{"formula": "Ir₂YO₆", "sg": "P3̄1m", "xc": "HSE06", "calculated band gap [eV]": 0.4}